Calculated properties

Compound, Method, Remark, W_sep (work of separation) [J/m2]
[1-10] asymmetric tilt grain boundary Σ11 (995)//(-3 -3 13) of fcc iridium, r²SCAN, not checked against measurements, 4.74